Simulation summary

At the r²SCAN level, a (211)-oriented PtCaGe surface (P2_13, cubic) shows a surface energy σ of 1.06 J m⁻².